orthorhombic GeS2 [Fdd2], Ga on Ge's site, site 8a at 0 0 0, in the growth that favours it most by r2SCAN+rVV10 with HSE06 band edges (remark: further charges may be stable) -> formation energy at the VBM for charge state 0 1.04 eV, formation energy at the VBM for charge state -1 2.13 eV
columbite-type Nb₂MgO₆, missing oxygen atom (VO), site 8d at 0.08 0.12 0.59, in the growth that favours it most by r2SCAN with HSE06 band edges (remark: further charges may be stable) -> formation energy at the VBM for charge state +2 -5.22 eV, formation energy at the VBM for charge state +1 -1.65 eV, formation energy at the VBM for charge state 0 2.48 eV